DFT results

Within RPBE//r2SCAN+rVV10, the etch step (*N)2SiF2 + MeOH(g) → (*N)SiF2(OCH3) + *NH (MeOH breaking the Si-N back bond; once the site has reacted with 1 HF; the site also has a dative bond to *NH2) on β-Si3N4(0001) (NH2: 6.0 nm⁻², NH: 6.0 nm⁻²) (1.50 nm² cell) (remark: r2SCAN+rVV10 missed its lab check on barriers) is found to have a barrier height ΔE‡ above the adsorbed pre-reaction complex of 2.40 eV and a transition-state energy relative to the separated reactants of 2.21 eV.

The reaction O-H* + SiMe3(NC4H8) → O-SiMe3* + pyrrolidine (first ligand exchange) on α-cristobalite SiO2(101) with 4.9 single silanols per nm² (1.63 nm² cell) was studied in RPBE//r2SCAN+rVV10 (remark: r2SCAN+rVV10 missed its lab check on barriers; a higher saddle may lie on the way; a lower path may exist), where its ΔE‡ (from the adsorbed state) equals 0.64 eV and its transition-state energy relative to the separated reactants equals 0.72 eV.

a shorted capacitor of wurtzite Al0.67Sc0.33N (0001) between Ti-ended TiN(111) electrodes (8 cation planes thick, ordered alloy with zigzag chains of the rarer cation, rock-salt TiN strained to fit the film, single domain, with 1/3 N added for each outermost cation at its top interface, polarized away from the top interface) was studied in r2SCAN+rVV10 (remark: not checked against measurements; the electrode is strained by up to 5.6%; an interface reacted; carriers spilled into the film in r2SCAN+rVV10, so barriers and fields reflect a pinned band edge, not the interface), where its internal electric field along the film normal (positive along the polarization) equals 12.4 MV/cm.

The reaction Ru(EtCp)(dmpd) → Ru(EtCp)* + dmpd* (Ru(EtCp)(dmpd) = (2,4-dimethylpentadienyl)(ethylcyclopentadienyl)ruthenium) on Mo(110) (clean surface) (1.12 nm² cell) was studied in RPBE//r2SCAN+rVV10 (remark: not checked against measurements), where its reaction energy from the separated reactants to the adsorbed products equals -2.06 eV.

A N_C center in 4H-silicon carbide [P63mc] (in its lowest form at each charge) was studied in HSE06 (remark: not checked against measurements), where its lowest diagonal component of the elastic dipole tensor in its principal axes, for charge state +1 and a Fermi level at the valence band edge (positive if it swells the crystal) equals -7.3 eV, its P2 (principal elastic dipole components ordered P1 ≤ P2 ≤ P3, positive = expansive), q = +1, EF = E_VBM equals -2.4 eV and its maximum eigenvalue of the elastic dipole tensor Pij for q = +1 and EF = E_VBM (positive = expansive) equals -2.4 eV.

Within rev-vdW-DF2, single S vacancy in a freestanding 1T-ZrS2 monolayer (remark: a shallow level, mostly set by the cell's size; depends on the cell's size; such values missed their lab check) is found to have a transition level ε(2+/+) measured from the VBM of 0.63 eV, a transition level ε(2+/+) measured down from the CBM of 0.51 eV, a (+2/+1) transition level referenced to vacuum of -5.96 eV, a transition level ε(+/0) measured from the VBM of 0.94 eV, a transition level ε(+/0) measured down from the CBM of 0.20 eV and a (+1/0) transition level referenced to vacuum of -5.65 eV.

The reaction OH* + nPrCOOH → C4H7O2* + H2O (nPrCOOH = butanoic acid) on amorphous Al2O3 with 7.2 OH per 100 Å² of surface (1.11 nm² cell, gas at 10 Pa) was studied in transition-state theory on optB88-vdW//r2SCAN+rVV10 (remark: r2SCAN+rVV10 missed its lab check on sticking probabilities; one patch of a glass that a learned potential made; other bonds change too; the slab has a lower form; with estimated vibrations), where its log10 of the net rate per site in s⁻¹ at 150 °C, for this reaction in the absence of competing ones equals 4.4, its log10 of the net rate per site in s⁻¹ at 250 °C, for this reaction in the absence of competing ones equals 4.4, its log10 of the net rate per site in s⁻¹ at 350 °C, for this reaction in the absence of competing ones equals 4.3 and its log10 of the net rate per site in s⁻¹ at 450 °C, for this reaction in the absence of competing ones equals 4.3.

Within HSE06 ΔSCF on r2SCAN+rVV10 geometries, a Si atom (in a molecule with no bond to the surface; bonded to N and 3 C) of intact adsorbed SiMe3(NMe2) on a-InGaZnO4 functionalized with OH at 6.9 groups/nm² (coverage 0.86 per nm²) (remark: its lab check passed, but had no case like this; one small patch, and a learned potential made the glass; the surface is metastable, as it has a lower form) is found to have a Si 2p3/2 core-electron binding energy (CEBE) from the adsorbate-free substrate's vacuum level on a scale anchored to one measured line of 105.45 eV.

the reaction Ru(C2H5)Cp(CO)2* → Ru(cyclo[CCHCHCHCH])(C2H5)(CO)2* + H* on Ru(0001) precovered with 3.8 NH per nm² (1.59 nm² cell) was studied in harmonic transition-state theory on rev-vdW-DF2 (remark: this method missed its lab check on clean surfaces' barriers; the barrier may be too high, as the path starts above the reactants' lowest state; may be too fast, as any rise to the separated fragments isn't counted), where its decadic logarithm of the forward rate coefficient in s⁻¹ at 200 °C equals 9.3, its decadic logarithm of the forward rate coefficient in s⁻¹ at 300 °C equals 10.0, its decadic logarithm of the forward rate coefficient in s⁻¹ at 400 °C equals 10.4 and its log₁₀ of the reaction probability per gas-surface collision at 300 °C, without blocking by the layer equals 0.0.

Within B2GP-PLYP-D3(BJ)//ωB97X-D3(BJ), dissociative electron capture by gaseous RhOCl2 to give RhOCl + Cl⁻ (remark: not checked against measurements) is found to have a thermodynamic energy threshold E_thr at 0 K of -0.53 eV.

Within optB88-vdW//rev-vdW-DF2, cyclo[CH2CHCHCHCHCH] adsorbed on Al-terminated γ-TiAl(110) (remark: the same calculation in rev-vdW-DF2 missed its lab check) is found to have an energy of formation from CH4(g) and H2(g) of 6.05 eV.

Within RPBE//r2SCAN+rVV10, the etch step F2(g) → F (on a further Si and a further Si) + F (on the site's own Si), with the surface's Si-Si parted (the first reaction of F2 near the Si-Si dimer bond of (*Ge)(*Si)(*SiH)SiH; Ge in place of one of the site's Si neighbours) on Si(100)-(2×1) passivated with one H per dimer atom (two per dimer) (1.18 nm² cell) (remark: not checked against measurements) is found to have an adsorption energy before reaction (negative if bound) of 0.00 eV and a product energy with respect to the separated reactants of -5.06 eV.

Within PBEsol, vanadium diffusing interstitially in monoclinic hafnia [P21/c] (path: the lowest for long-range travel along one line, charge +2) (remark: a rival form or path lies close; the supercell may bias an open shell's anisotropy; not checked against measurements) is found to have a ΔP_min, lowest principal value of the transition-state elastic dipole tensor less the orientational average of the ground-state one (P > 0 for expansion) of 2.5 eV, a second-largest eigenvalue of the migration dipole tensor P_sad − ⟨Pgs⟩, ground state averaged over its orientations, positive sign for dilation of 7.7 eV and a max. principal value of the migration dipole tensor, transition state minus orientational average of the ground state (> 0 for expansion) of 26.6 eV.

an adlayer of NH2 on Si-terminated PtSi(011) (axes b < a < c) (1.58 nm² cell) was studied in optB88-vdW//rev-vdW-DF2 (remark: not checked against measurements; the surface itself rearranges; at best metastable in rev-vdW-DF2; may be far too high, as forms that rebuild the surface were set aside), where its average formation energy per adsorbed species at 12.7 per square nanometre, relative to NH3 and H2 in the gas phase equals -0.21 eV and its average formation energy per adsorbed species at 13.3 per square nanometre, relative to NH3 and H2 in the gas phase equals 0.02 eV.

Within transition-state theory on r2SCAN+rVV10, the reaction Si-N + H2 → Si-H + H-N of one molecule with one Si-N bond in silicon-rich hydrogenated amorphous silicon nitride (SiN:H) with 13% H (modelled as Si52N56H16) (at one 1.79 Å bond picked for a low product, with the attacked Si bonded to 3 N and 1 Si, and the leaving N to 3 Si at angles of 111° and 128° to the bond) (remark: not checked against measurements; the glass is a bond-switching model; no tunnelling or back reaction) is found to have a common logarithm of the preexponential factor A in s⁻¹ (T = 900 °C, zero-point contribution included) of 12.2.

Within RPBE//rev-vdW-DF2, the reaction SiH2Cl* → SiH2* + Cl* on Rh(211) (remark: a bond is so stretched that an adsorbate may be little more than its pieces) is found to have an activation energy from the adsorbed reactant of 0.06 eV.

Within optB86b-vdW, an antiparallel SnS2 homobilayer switching from AbC AcB to AbC BaC stacking by interlayer sliding (at +4% biaxial strain, sites lettered from the bottom, anions in capitals) (remark: not checked against measurements) is found to have a lattice parameter fixed to that of the isolated monolayer at the same strain of 3.816 Å, a change in the potential step ΔV = V(vacuum above) − V(vacuum below) of -68.0 mV, a 2D switchable OOP polarization (half the absolute change in dipole moment per area) of 0.301 pC/m, a 2D stiffness coefficient C11 of a single layer of 51.7 N/m and a 2D stiffness coefficient C12 of a single layer of 10.5 N/m.

Within PBE0-D3(BJ)/SMD//B3LYP-D4 with 12 explicit outer waters, the reaction [MoO4]²⁻ + H2O2 ⇌ [MoO3(O2)]²⁻ + H2O in aqueous solution (ligand, in any protonation state: peroxide) (remark: not checked against measurements, and ωB97M-V/SMD's mean absolute error on binding constants is 1.8 log units) is found to have a logarithm of the equilibrium constant (log_10 K) at 25 °C of -0.3.

A surface Cu atom (bonded to 9 Cu, and to C of the adsorbate; level with the adsorbate-free surface's top heavy atom; one of 3 alike) beside reacted W(CO)6 (split into C5O5W (on Cu) and CO (on Cu)) on bare Cu(111) slab (coverage 1.14 per nm²) was studied in r2SCAN+rVV10 (remark: other products may be lower), where its smallest bond length d(Cu–Cu) equals 2.49 Å, its length of the longest copper–copper bond equals 2.55 Å and its copper–carbon bond distance to the adsorbate equals 2.03 Å.

Within PBE0-D3(BJ)/SMD//B3LYP-D4 with no outer waters and a literature proton hydration energy, the aqueous equilibrium C7H6O2 ⇌ C7H5O2⁻ + H⁺ (ligand, in any protonation state: benzoate) (remark: the same calculation in ωB97M-V/SMD missed its lab check; the method's mean absolute error on like measurements is 3.8 log units) is found to have an acid dissociation constant (pKa) at 25 °C of 8.0.

Within scalar-relativistic MP2, a single gas-phase pair of neutral Ar and Co atoms (lowest electronic state found, relative to the separate atoms) (remark: not checked against measurements) is found to have an E_int at R = 0.6 Å of 522.6 eV, an E_int at R = 0.7 Å of 284.4 eV, an E_int at R = 0.8 Å of 162.4 eV, an E_int at R = 0.9 Å of 98.51 eV, an E_int at R = 1 Å of 62.73 eV and an E_int at R = 1.1 Å of 40.58 eV.

Within r2SCAN ΔSCF, a random atom in amorphous In-Ga-Zn oxide (In:Ga:Zn = 5:1:6) (defect-free) (remark: not checked against measurements; a learned potential made the glass) is found to have an average Ga 2p chemical shift from the mean gallium binding energy in the defect-free film (8 sites) of -0.04 eV, a Ga 2p chemical shift with respect to the average Ga 2p binding energy in the defect-free film, lowest of 8 sites of -0.20 eV, a Ga 2p chemical shift with respect to the average Ga 2p binding energy in the defect-free film, highest of 8 sites of 0.16 eV, a 1-standard-deviation spread of the Ga 2p XPS chemical shift over 8 sites of 0.13 eV, a mean Ga 2p binding energy of the 5 sites bound to 4 O minus that of all Ga atoms in the defect-free film of -0.04 eV and a mean Ga 2p binding energy of the 3 sites bound to 5 O minus that of all Ga atoms in the defect-free film of -0.03 eV.

A freestanding [111]-oriented nanowire, 1.47 nm in diameter, of Au (gold) [Fm-3m] (69 atoms per repeat, 300 K, current along the wire) was studied in r2SCAN (remark: not checked against measurements; the k-mesh may miscount a channel), where its Sharvin conductance equals 12.1 G₀, its Sharvin conductance per unit cross section GSh/A equals 0.554 ×10¹⁵ S/m², its ballistic conductance per unit area relative to bulk equals 0.656 and its electrical conductivity normalized to the bulk value for the same constant relaxation time equals 0.391.

Within PBE0-D3(BJ)/SMD//B3LYP-D4 with no outer waters, the aqueous conversion of [Sn(NH3)3(H2O)2]²⁺ (roughly square pyramidal, singlet) to [Sn(NH3)3(H2O)]²⁺ (seesaw, singlet) (balanced by liquid water) (remark: not checked against measurements) is found to have a standard Gibbs free energy change at 25 °C of -6.1 kJ/mol.